Simulation summary

An ultrathin sheet of WSeTe in Pmmn, no. 59 (1-layer) was studied in rVV10, where its ionization potential (IP) equals 4.94 eV.
Within r2SCAN meta-GGA, the (111) surface of L12 Mn3Sb in Pm-3m (6.5 Å film) is found to have a D(E) averaged from about 0.2 eV below to about 0.2 eV above EF of 0.857 states/eV per atom, a spin polarisation in the vicinity of the Fermi level of -46.68 % and a largest on-site spin moment of 3.826 μ_B.
a (110)-oriented Sc3NiZn2 surface in P4/mmm, no. 123 (film thickness 9.1 Å) was studied in DFT-LDA, where its workfunction equals 3.79 eV.
A barium-for-strontium substitution in LiSr3IrO6 in R-3c, no. 167 (1 of 12 replaced) was studied in r2SCAN meta-GGA, where its a-axis length equals 9.680 Å, its unit cell dimension c equals 11.17 Å, its average distance from the impurity site to the 8 nearest atoms equals 2.704 Å and its atomic volume change ΔΩ/Ω0 equals 1.548 %.
CsRb3Au4O4 in Imm2 was studied in r2SCAN meta-GGA, where its shear modulus (VRH average) equals 11.94 GPa, its Young's modulus E in the Hill approximation equals 31.51 GPa, its energy relative to the composition-weighted average of RbAuO and CsAuO in their I4/mmm forms equals 5.823 meV per atom, its Poisson's ratio (Hill) equals 0.320, its vL (polycrystal) equals 2.555 km/s and its polycrystalline transverse sound velocity equals 1.315 km/s.
Within MACE-MPA-0 (machine-learned potential), Ca3EuGe2As4 in Cm, no. 8 is found to have an incompressibility of 46 GPa.
Within HSE06 hybrid DFT, a (10-10)-oriented Sc3As2S surface in P-3m1, no. 164 (film thickness 13.1 Å) is found to have a theoretical electronic band gap of 0.00 eV.
Within r2SCAN meta-GGA, Te substituting for As in a sheet of AsP3 (1 in 12) is found to have a theoretical largest gap near EF of 0.881 eV and a theoretical E_gap (HOMO-LUMO) of 0.881 eV.
Within HSE06 hybrid DFT, a neutral native nitrogen interstitial in carbon nitride imide (HC2N3) (relative to the pure elements, supercell of 48 atoms) is found to have an E_form of 7.51 eV.
Within HSE06 hybrid DFT, a niobium-for-aluminum substitution (6-fold site) in theta-Al2O3 in C2/m, no. 12 (1 of 12 replaced) is found to have an a-axis length of 11.94 Å, a b-axis lattice constant of 2.961 Å, a unit cell dimension c of 5.655 Å, an average distance from the impurity site to the 6 nearest atoms of 2.122 Å and an atomic volume change ΔΩ/Ω0 of 3.920 %.
a (110)-oriented FePd2Cu surface in P4/mmm, no. 123 (film thickness 7.7 Å) was studied in HSE06 hybrid DFT (remark: doubtful: the cells may be in different spin or electronic states, so their differences needn't come from the stated change), where its workfunction equals 4.57 eV.
The (110) surface of Hf5Fe4Cu in P4/mmm (8.7 Å film) was studied in HSE06 hybrid DFT, where its theoretical electronic band gap equals 0.00 eV.
Within DFT (PBEsol), a (110)-oriented RuCuAl3 surface in I4mm, no. 107 (film thickness 4.4 Å) (remark: doubtful) is found to have a D(E) averaged from about 0.2 eV below to about 0.2 eV above EF of 0.500 states/eV per atom.
Within r2SCAN meta-GGA, a (010)-oriented Mn6Co5Ga surface in Cmmm, no. 65 (film thickness 6.0 Å) is found to have a D(E) averaged from about 0.2 eV below to about 0.2 eV above EF of 0.590 states/eV per atom and a largest on-site spin moment of 3.812 μ_B.
A neutral magnesium-site vacancy in Ca4Mg in Cc, no. 9 (periodic cell with 30 atoms) was studied in HSE06 hybrid DFT, where its D(E) averaged from about 0.4 eV below to about 0.4 eV above EF equals 0.876 states/eV per atom.
The (100) surface of SrRh2SiAs in I4mm (8.2 Å film) was studied in HSE06 hybrid DFT (remark: doubtful: it includes the strain energy of another functional's geometry), where its surface formation energy equals 1.12 J m⁻².